Calculated properties

| crystal | symmetry | method | result | expt. |
|---|---|---|---|---|
| wurtzite CdS | P63mc | r²SCAN | bulk modulus B 60 GPa | bulk modulus = 64.3 GPa |
| CsLiBe<sub>2</sub>I<sub>3</sub>Cl<sub>3</sub> | P1 | r²SCAN+rVV10 | volume 30.1 A^3/atom | - |